crystal	symmetry	system	functional	remark	result
layered hexagonal Zn0.67Mg0.33O with Sc donors on 12.5% of the cation sublattice and compensating metal-site vacancies on 6.25% of it, flat layers imposed	-	cell and ions relaxed to zero stress, single Zn23Mg16Sc6O48 SQS cell	HSE06 on r²SCAN+rVV10 geometries	this method missed its lab check	calculated band gap (counting any defect levels) 2.96 eV
cubic InAs (indium(III) arsenide)	F-43m, no. 216	(111) cleavage, split across an interplanar gap of 2.65 Å, exposing indium on one face and arsenic on the opposite face	r²SCAN+rVV10 on r²SCAN geometries	not checked against measurements; may depend on the slab's thickness	rigid work of separation (both faces together, unrelaxed) 2.41 J/m²
Hacac (enol) on bare NiO(100)	-	molecular adsorbate, areal density 0.73 nm⁻²	RPBE-D3//r²SCAN+rVV10	not checked against measurements; no Hubbard U	adsorption energy (negative if bound) -0.93 eV
anatase titania	-	vanadium incorporated on the Ti sublattice, charge +2, spin 1/2, about C1 symmetry, nucleus: V with 6 O at 1.69 to 2.09 Å, part of the defect, 2.09 Å from the atom with the most spin	r²SCAN on HSE06 geometries	not checked against measurements; a lower, rearranged state exists	quadrupole coupling eQVzz/h of ⁵¹V -3.34 MHz
H_i near the Al2O3/Al0.25Ga0.75N(0001) interface	-	2.1 Å into a-Al2O3 from interface 2, N-face Al0.25Ga0.75N(000-1)/a-Al2O3, bonded to 1 O for q = +1, to 2 Al for q = -1, EF = VBM of Al0.25Ga0.75N, relative to H2 molecules	HISS	one site in one model; its depth differs with its charge; not checked against measurements	formation energy (charge -1) 4.30 eV
cubic NiSi2 (nickel disilicide)	Fm-3m, no. 225	randomly distributed substitutional Cl on Si sites, Si-site fraction 18%, overall site fraction 12.1/100, no phonons, direction-averaged	r²SCAN + Kubo-Greenwood on PBEsol geometries	the lattice partly rebuilt itself on relaxing; a cell changed shape, which a film might not allow	residual resistivity 234 μΩ cm; residual resistivity per defect concentration 19 μΩ cm per % of sites
fluorine-terminated m-ZrO2(-111) with a F surface density of 18.0 nm⁻²	-	ligand transfer F* + AlCl(CH3)2 → CH3* + AlFCl(CH3), which hands CH3 to a top Zr atom (originally bonded to 5 F and 3 O; already with 2 CH3 in place of as many F), lateral cell area of 1.33 nm²	transition-state theory on ωB97M-V//r²SCAN+rVV10	r2SCAN+rVV10 missed its lab check on barriers; a higher saddle may lie on the way; a surface atom is also pulled from its site; the barrier may be largely the molecule's release from another site; the products lie above the transition state; the starting surface has a lower form; the surface is metastable, as it has a lower form	log10 of the rate of crossing the barrier in s⁻¹ (from the gas at 1 Torr, per free site, 350 °C) -2.6; log10 of the rate constant of crossing the barrier in s⁻¹ (from the adsorbed state, 150 °C) -7.0; log10 of the rate constant of crossing the barrier in s⁻¹ (from the adsorbed state, 250 °C) -3.3; log10 of the rate constant of crossing the barrier in s⁻¹ (from the adsorbed state, 350 °C) -0.8
α-aluminium oxide	R-3c, no. 167	Tc incorporated on the Al sublattice, charge -1, spin 1/2, about C3 symmetry, nucleus: Al with 6 O at 1.84 to 2.02 Å, 2.76 Å from the atom with the most spin, mean of 3 alike	HSE06	the isotropic part lacks core polarization	isotropic ²⁷Al hyperfine coupling a 1.41 MHz; axial ²⁷Al hyperfine coupling b (A∥ = a + 2b) 0.68 MHz
Nb4N3	I4/mmm	H trapped at a vacancy of N, the lowest of the inequivalent N sites, H next to 6 Nb	PBEsol on rescaled r²SCAN geometries	not checked against measurements; a site further from the vacancy may bind it more	binding energy of interstitial H to the vacancy (positive if they attract, without zero-point energy) -0.24 eV; binding energy of interstitial H to the vacancy (positive if they attract, with zero-point energy from r2SCAN) -0.26 eV
wurtzite aluminium nitride	-	Ca–vacancy complex (Ca_Al–V_N), charge -1, spin 1/2, about C1 symmetry, nucleus: N with 4 Al at 1.91 to 1.92 Å and 1 Ca at 2.95 Å, 1.92 Å from the atom with the most spin	HSE06	-	isotropic ¹⁴N hyperfine coupling a 24.4 MHz; axial ¹⁴N hyperfine coupling b (A∥ = a + 2b) 2.07 MHz; quadrupole coupling eQVzz/h of ¹⁴N 0.14 MHz; field-gradient asymmetry η 0.26; net spin on the atom (in its Voronoi cell) 0.049 electrons; net s spin on the atom (in its PAW sphere) 0.008 electrons
amorphous In-Zn oxide (In:Zn = 5:1)	-	In atom (bonded to 5 O; 3.68 Å from the defect) at an O vacancy (charge +2; the missing O was bonded to 4 In; nearest metals In at 2.3 Å, In at 2.7 Å, In at 2.7 Å, In at 2.8 Å and In at 3.4 Å)	HSE06 on r²SCAN geometries	such values missed their lab check, which had only other elements; a learned potential made the glass	quadrupole coupling C_Q of ¹¹⁵In -281 MHz
α-quartz silicon dioxide	-	B–S complex (B_Si–S_O), charge 0, spin 1/2, about C1 symmetry, nucleus: O with 2 Si at 1.61 to 1.62 Å, 2.96 Å from the atom with the most spin	HSE06	-	isotropic ¹⁷O hyperfine coupling a -1.74 MHz; axial ¹⁷O hyperfine coupling b (A∥ = a + 2b) -3.48 MHz; quadrupole coupling eQVzz/h of ¹⁷O -5.17 MHz; field-gradient asymmetry η 0.20; net spin on the atom (in its Voronoi cell) 0.019 electrons; net p spin on the atom (in its PAW sphere) 0.015 electrons